ZrSi₂ (zirconium disilicide) (Cmcm), interstitial Ar diffusion, at the energy minimum Ar displaces one Si atom and sits on its lattice site by RPBE on rescaled r²SCAN geometries (remark: not checked against measurements; the small cell strains the saddle, raising its energy; reaching this path from the most stable site may cost more) -> classical (010) in-plane migration barrier (no ZPE) 0.71 eV, activation energy for migration in the (010) plane including r2SCAN zero-point energy 0.70 eV